Calculated properties

Compound  Symmetry  System  Theory  Remark  Result
ScPd₆Bi  P4/mmm  -  PBEsol+DMFT  -  largest local d moment surviving at long times in the paramagnet 0.008 Bohr magnetons; largest equal-time local magnetic moment of any d shell 0.663 Bohr magnetons; mass enhancement m*/m 1.024
CoCuCrS₄  P222  -  PBEsol+DMFT  -  largest local d moment surviving at long times in the paramagnet 1.378 Bohr magnetons; largest equal-time local magnetic moment of any d shell 1.906 Bohr magnetons
Y₂Pd₅PtSi  Cm  -  PBEsol+DMFT  -  largest local d moment surviving at long times in the paramagnet 0.015 Bohr magnetons; largest equal-time local magnetic moment of any d shell 0.708 Bohr magnetons; mass enhancement m*/m 1.010
BaInVF₆  P3m1  neutral barium self-interstitial, 27-atom supercell  PBEsol+DMFT  doubtful: the run may have ended in a false, metastable or unconverged electronic or spin state  largest local d moment surviving at long times in the paramagnet 2.951 Bohr magnetons; largest equal-time local magnetic moment of any d shell 3.003 Bohr magnetons
ordered ZrTa₀.₅Nb₀.₅N₂  P3m1  -  PBEsol+DMFT  -  largest local d moment surviving at long times in the paramagnet 0.070 Bohr magnetons; largest equal-time local magnetic moment of any d shell 1.575 Bohr magnetons
CrAlF₆  P-31c  aluminum-site indium, on 1 of 6 sublattice sites  PBEsol+DMFT  -  largest local d moment surviving at long times in the paramagnet 2.946 Bohr magnetons; largest equal-time local magnetic moment of any d shell 3.027 Bohr magnetons
RuNi₂Cu (11-20)  R3m  5.1 Å thin film  PBEsol+DMFT  -  largest local d moment surviving at long times in the paramagnet 0.615 Bohr magnetons; largest equal-time local magnetic moment of any d shell 1.683 Bohr magnetons; mass enhancement m*/m 2.180
MgLa₂MnO₆  R-3  magnesium-site copper, on 1 of 4 sublattice sites  PBEsol+DMFT  -  largest local d moment surviving at long times in the paramagnet 2.943 Bohr magnetons; largest equal-time local magnetic moment of any d shell 3.145 Bohr magnetons
RuIr₂Co₂ (10-10)  P-3m1  6.9 Å thin film  PBEsol+DMFT  -  largest local d moment surviving at long times in the paramagnet 1.692 Bohr magnetons; largest equal-time local magnetic moment of any d shell 1.910 Bohr magnetons; mass enhancement m*/m 3.158
CaFePN  P4/nmm  calcium-site sodium, on 1 of 8 sublattice sites  PBEsol+DMFT  -  largest local d moment surviving at long times in the paramagnet 0.160 Bohr magnetons; largest equal-time local magnetic moment of any d shell 1.626 Bohr magnetons
RuCo2Ni3Al6  Pmm2  Ga substituting for Ni (next to 8 Al, 5 Ni and 1 Ru), 1 in 6  PBEsol+DMFT  -  largest local d moment surviving at long times in the paramagnet 0.327 Bohr magnetons; largest equal-time local magnetic moment of any d shell 1.356 Bohr magnetons
TaCo2  Fd-3m  Sc substituting for Ta, 1 in 8  PBEsol+DMFT  -  largest local d moment surviving at long times in the paramagnet 0.243 Bohr magnetons; largest equal-time local magnetic moment of any d shell 1.476 Bohr magnetons
Mg₂PbMnO₆  R3  magnesium-site indium (site 1 of 2), on 1 of 8 sublattice sites  PBEsol+DMFT  -  largest local d moment surviving at long times in the paramagnet 3.069 Bohr magnetons; largest equal-time local magnetic moment of any d shell 3.272 Bohr magnetons
MnTe2  P-3m1  Ti substituting for Mn, 1 in 9  PBEsol+DMFT  -  largest local d moment surviving at long times in the paramagnet 3.319 Bohr magnetons; largest equal-time local magnetic moment of any d shell 3.516 Bohr magnetons
Ti₂In₅  P4/mbm  indium-site thallium (site 1 of 2), on 1 of 20 sublattice sites  PBEsol+DMFT  -  largest local d moment surviving at long times in the paramagnet 0.427 Bohr magnetons; largest equal-time local magnetic moment of any d shell 1.706 Bohr magnetons
MgCoAs (0 1 0)  Pnma  5.9 Å thin film  PBEsol+DMFT  -  largest local d moment surviving at long times in the paramagnet 0.407 Bohr magnetons; largest equal-time local magnetic moment of any d shell 1.408 Bohr magnetons; mass enhancement m*/m 1.572
Fe₂Si  P-3m1  -  PBEsol+DMFT  -  largest local d moment surviving at long times in the paramagnet 2.320 Bohr magnetons; largest equal-time local magnetic moment of any d shell 2.587 Bohr magnetons
corundum-type Ti₂O₃  R-3c  titanium-site hafnium, on 1 of 16 sublattice sites  PBEsol+DMFT  -  largest local d moment surviving at long times in the paramagnet 0.226 Bohr magnetons; largest equal-time local magnetic moment of any d shell 1.363 Bohr magnetons
Sc₃Rh₂Al  P4/mmm  -  PBEsol+DMFT  -  largest local d moment surviving at long times in the paramagnet 0.057 Bohr magnetons; largest equal-time local magnetic moment of any d shell 1.194 Bohr magnetons; mass enhancement m*/m 1.050
RhCo₂ (0 0 1)  P4/nmm  10.4 Å thin film  PBEsol+DMFT  -  largest local d moment surviving at long times in the paramagnet 0.956 Bohr magnetons; largest equal-time local magnetic moment of any d shell 1.696 Bohr magnetons; mass enhancement m*/m 2.334
Pd₂NiSb₆  P-31m  -  PBEsol+DMFT  -  largest local d moment surviving at long times in the paramagnet 0.054 Bohr magnetons; largest equal-time local magnetic moment of any d shell 0.967 Bohr magnetons; mass enhancement m*/m 1.049
Ca₂CuO₃  Immm  -  PBEsol+DMFT  -  largest local d moment surviving at long times in the paramagnet 0.751 Bohr magnetons; largest equal-time local magnetic moment of any d shell 0.906 Bohr magnetons
TiMnFeCo  F-43m  -  PBEsol+DMFT  -  largest local d moment surviving at long times in the paramagnet 3.264 Bohr magnetons; largest equal-time local magnetic moment of any d shell 3.489 Bohr magnetons
MnZnCr₄S₈  F-43m  -  PBEsol+DMFT  -  largest local d moment surviving at long times in the paramagnet 4.694 Bohr magnetons; largest equal-time local magnetic moment of any d shell 4.729 Bohr magnetons
Ti3AuN  Cmcm  C substituting for N, 1 in 6  PBEsol+DMFT  -  largest local d moment surviving at long times in the paramagnet 0.128 Bohr magnetons; largest equal-time local magnetic moment of any d shell 1.604 Bohr magnetons
CrPt₅  Amm2  chromium-site nickel, on 1 of 6 sublattice sites  PBEsol+DMFT  -  largest local d moment surviving at long times in the paramagnet 3.148 Bohr magnetons; largest equal-time local magnetic moment of any d shell 3.502 Bohr magnetons
Fe₅Si  P-3m1  -  PBEsol+DMFT  -  largest local d moment surviving at long times in the paramagnet 2.210 Bohr magnetons; largest equal-time local magnetic moment of any d shell 2.533 Bohr magnetons
LaNbPO  P4/nmm  (100) surface, 6.0 Å film  PBEsol+DMFT  -  largest local d moment surviving at long times in the paramagnet 0.474 Bohr magnetons; largest equal-time local magnetic moment of any d shell 1.772 Bohr magnetons; mass enhancement m*/m 1.287
dhcp FeH  P6₃/mmc  -  PBEsol+DMFT  -  largest local d moment surviving at long times in the paramagnet 1.478 Bohr magnetons; largest equal-time local magnetic moment of any d shell 2.201 Bohr magnetons
NaNiSO4F  C2/c  -  PBEsol+DMFT  not the ground state  largest local d moment surviving at long times in the paramagnet 1.900 Bohr magnetons; largest equal-time local magnetic moment of any d shell 1.926 Bohr magnetons
mcbirneyite (Cu₃V₂O₈)  -  vanadium-site silicon, on 1 of 4 sublattice sites  PBEsol+DMFT  -  largest local d moment surviving at long times in the paramagnet 0.865 Bohr magnetons; largest equal-time local magnetic moment of any d shell 0.968 Bohr magnetons
antiferrodistortive SrTiO₃  -  titanium-site molybdenum, on 1 of 8 sublattice sites  PBEsol+DMFT  -  largest local d moment surviving at long times in the paramagnet 1.503 Bohr magnetons; largest equal-time local magnetic moment of any d shell 2.011 Bohr magnetons